Calculated properties

optB88-vdW//rev-vdW-DF2 run on elementary step CH3NH2* + * → CH3NH* + H* on NbSi2(10-12) with Si termination (remark: not checked against measurements; the surface itself rearranges) finished: reaction energy at infinite separation of the adsorbed species = -0.84 eV
LAK + Landauer transport run on S-doped asymmetric (10 -6 -4 1)/(8 -6 -2 -9) grain boundary (70°) in hcp Ru, lowest arrangement found, 3.97 solute atoms per nm² (remark: the same calculation in r2SCAN missed its lab check on pure metals' clean boundaries; the solute changed the boundary's structure; a lower structure may exist) finished: RA_doped − RA_clean = 0.091 fΩ m², specific resistance = 0.856 fΩ m², mean electron reflectance with the (10 -6 -4 1) grain as the incident side = 54.8 %, mean electron reflectance with the (8 -6 -2 -9) grain as the incident side = 60.2 %, specific Landauer conductance (per unit area) = 0.6714 ×10¹⁵ S/m²
PBE0-D3(BJ)//ωB97X-D3(BJ) run on gas-phase dissociative electron attachment e⁻ + Sb(NMe2)2 → Sb(NMe2)⁻ + NMe2 (remark: not checked against measurements) finished: thermochemical reaction threshold ΔE(0 K) = 0.99 eV
scalar-relativistic CCSD(T) run on an isolated pair of neutral Li and Hg atoms, lowest electronic state found, relative to the separate atoms (remark: not checked against measurements) finished: pair potential V(r) at r = 0.3 Å = 1582.0 eV, pair potential V(r) at r = 0.35 Å = 1088.6 eV, pair potential V(r) at r = 0.4 Å = 767.5 eV, pair potential V(r) at r = 0.45 Å = 553.6 eV, pair potential V(r) at r = 0.5 Å = 408.5 eV, pair potential V(r) at r = 0.6 Å = 236.7 eV
rev-vdW-DF2 run on formation of cyclo[CH2CH2CH2CHCH]* and H* from cyclo[CH2CH2CH2CH2CH]* on the Ir(211) facet (remark: not checked against measurements) finished: reaction energy at infinite separation of the adsorbed species = -0.89 eV
r2SCAN+rVV10 run on hydroxylated (-111) surface of monoclinic ZrO2, with 4.5 bridging OH groups per nm², reaction O-H* + MoO2Cl2 → O-MoO2Cl* + HCl at a full inhibitor layer of acetylacetone (enol) (bound by Hacac + OH* → C5H7O2* + H2O; 3.0 per nm²), less one molecule per cell,, 1.33 nm² cell (remark: not checked against measurements; the reference layer relaxed to a lower form) finished: reaction energy from the separated reactants to the separated products = -1.16 eV
PBEsol run on layered hexagonal (held flat) GaN with In on 8.33% of the cation sites, stress-free, one quasi-random Ga44In4N48 cell (remark: not checked against measurements) finished: total energy difference with respect to the wurtzite phase = 452.6 meV per formula unit
r2SCAN-D4//ωB97X-D3(BJ) run on splitting of a free SnF(OH)3 molecule into neutral Sn(OH)3 and F fragments (remark: not checked against measurements) finished: bond cleavage energy at 0 K = 4.70 eV